compound  symmetry  theory  remark  result
LaNi4Pt  Cmmm  r²SCAN+rVV10  -  volume 14.7 Å3/atom
CoHo₃O₆  Cmc2₁  r²SCAN+rVV10  4f moments left out; the magnetic order is undecided  total magnetic moment per atom 0.40 μ_B/atom